Simulation summary

bixbyite indium sesquioxide, oxygen–indium divacancy (V_O–V_In), charge 0, spin 1/2, on the In site with 6 O at a mean 2.19 Å, about C1 symmetry, nucleus: In with 6 O at 2.13 to 2.24 Å, 4.74 Å from the atom with the most spin | DD-PBE0 on HSE06 geometries (remark: this charge is never the stable one; the isotropic part lacks core polarization) | indium-115 isotropic HFC constant -25.2 MHz | axial component of the ¹¹⁵In hyperfine tensor, (A∥ − a_iso)/2 1.71 MHz
InGaZnO4 (indium gallium zinc oxide) (P2/m), Zn-N pair (Zn_Ga–N_O), Ga and Zn ordered in rows, charge +3, spin 1/2, on the O site with 1 Ga and 3 In at a mean 2.15 Å, about C1 symmetry, nucleus: In with 6 O at 2.12 to 2.32 Å, 3.07 Å from the atom with the most spin | hybrid DFT (HSE06) (remark: the isotropic part lacks core polarization) | indium-115 isotropic HFC constant 45.1 MHz | axial component of the ¹¹⁵In hyperfine tensor, (A∥ − a_iso)/2 2.27 MHz